First-principles data

When trigonal Cs3Bi2F9 (P321) is calculated with r2SCAN, the ΔH_f is -2.76 eV per atom. When monoclinic Y4CoSe2S (P2/m) is calculated with r2SCAN, the ΔH_f is -1.58 eV per atom. We ran r2SCAN on SrZnC (C2/m) and found that its ΔH_f is -0.15 eV per atom. We ran r2SCAN on hexagonal Cs3Ir2H9 (P63/mmc) and found that its ΔH_f is -0.40 eV per atom. We ran r2SCAN on Ag5Al (Cm) and found that its ΔH_f is -0.02 eV per atom. We ran r2SCAN on monoclinic AgBi2PuO8 (C2/m) and found that its ΔH_f is -1.41 eV per atom. We ran r2SCAN on orthorhombic CeIrH3 (Cmcm) and found that its ΔH_f is -0.63 eV per atom. When VPd14Pt (P4/mmm) is calculated with r2SCAN, the ΔH_f is -0.10 eV per atom. When rhombohedral K2Be2SnF8 (R-3m) is calculated with r2SCAN, the ΔH_f is -3.14 eV per atom. We ran r²SCAN+rVV10 on trigonal CsPbTmBr6 (P312) and found that its ΔH_f is -1.75 eV per atom. When C15H13Cl2NO2 (P-1) is calculated with r²SCAN+rVV10, the ΔH_f is -0.17 eV per atom. We ran r²SCAN+rVV10 on orthorhombic GeS2F12 (Pnnm) and found that its ΔH_f is -2.10 eV per atom. When TlSrF5 (C2/c) is calculated with r2SCAN, the ΔH_f is -3.00 eV per atom. When monoclinic YAg2ScSe4 (P2/m) is calculated with r2SCAN, the ΔH_f is -1.31 eV per atom. We ran r2SCAN on hexagonal Ce3Ru4Al12 (P63/mmc) and found that its ΔH_f is -0.69 eV per atom. We ran r2SCAN on tetragonal Y2MgRh4Si3 (P-4m2) and found that its ΔH_f is -1.02 eV per atom.